[r2SCAN molecular dynamics] 4H-SiC(000-1), with one H on each top C atom, recoil ejection of Si from the surface, kick along the outward normal to the Si atom, which has 4 Si-C bonds to the surface and lies 1.70 Å below the highest atom, 0.98 nm² cell at 0 K, one trajectory after a recoil of 17.81 eV: sphere-integrated magnetic moment on the Si after 54.55 fs = 0.32 Bohr magnetons, sphere-integrated magnetic moment on the Si after 78.99 fs = 0.56 Bohr magnetons, sphere-integrated magnetic moment on the Si after 111.68 fs = 0.56 Bohr magnetons
[r2SCAN molecular dynamics] bromine-terminated silicon (100) in the 2×1 reconstruction (one Br at each end of every dimer), recoil ejection of Si from the surface, Si kicked along the outward surface normal with 17.93 eV, bonded by 4 Si-Si bonds, 3.31 Å beneath the topmost atom, 1.18 nm² supercell, T = 0 K, single trajectory: sphere-integrated magnetic moment on the Si after 4.92 fs = 0.00 Bohr magnetons, sphere-integrated magnetic moment on the Si after 10.21 fs = 0.00 Bohr magnetons, sphere-integrated magnetic moment on the Si after 14.98 fs = 0.00 Bohr magnetons, sphere-integrated magnetic moment on the Si after 21.01 fs = 0.22 Bohr magnetons, sphere-integrated magnetic moment on the Si after 27.65 fs = 0.22 Bohr magnetons, sphere-integrated magnetic moment on the Si after 35.64 fs = 0.01 Bohr magnetons
[r2SCAN molecular dynamics] initially bare β-Si3N4(10-10), then modified (2 N replaced by 3 O: 3.0 per nm²), recoil ejection of Si from the surface, kick along the outward normal to the Si atom, which has 2 Si-N and 2 Si-O bonds to the surface and lies 0.88 Å below the highest atom, 1.32 nm² cell at 0 K, one trajectory after a recoil of 21.42 eV: sphere-integrated magnetic moment on the Si after 4.55 fs = 0.00 Bohr magnetons, sphere-integrated magnetic moment on the Si after 9.68 fs = 0.23 Bohr magnetons, sphere-integrated magnetic moment on the Si after 14.29 fs = 0.25 Bohr magnetons, sphere-integrated magnetic moment on the Si after 20.15 fs = 0.01 Bohr magnetons, sphere-integrated magnetic moment on the Si after 26.53 fs = 0.02 Bohr magnetons, sphere-integrated magnetic moment on the Si after 32.64 fs = 0.08 Bohr magnetons